r2SCAN+U run on GdYCr2O8 (space group I-4m2) finished: shortest Cr–O bond length = 1.69 Å, shortest Y–O bond length = 2.31 Å, shortest Gd–O bond length = 2.34 Å
r2SCAN+rVV10 run on CmAt3 (space group R-3) finished: nearest-neighbour distance d(Cm–At) = 3.17 Å
r2SCAN meta-GGA run on Zr6PtSb2 (space group P-62m) finished: shortest Zr–Pt bond length = 2.70 Å, shortest Zr–Sb bond length = 3.00 Å
r2SCAN meta-GGA run on CaAu6Ga3 (space group P1) finished: shortest Au–Ga bond length = 2.48 Å, shortest Ca–Au bond length = 3.07 Å